Computed values

Compound; Case; Method; Remark; ΔE_B(Ta 4f7/2) relative to the substrate line [eV]
clean c-TaN(100) with a distorted structure; "surface Ta atom (bonded to 5 N, and to Cl of the adsorbate; 0.6 Å below the adsorbate-free surface's top heavy atom) beside reacted ClF3 (split into Cl (on Ta) and 3 × F (on Ta)), adsorbed at a surface density of 0.65 × 10¹⁴ per cm²"; RPBE ΔSCF on r2SCAN+rVV10 geometries; "its lab check passed, but had no case like this; the thin slab distorts; the surface is metastable, as it has a lower form; the slab is probably too thin, so it may be 0.4 eV off; other products may be lower"; 0.10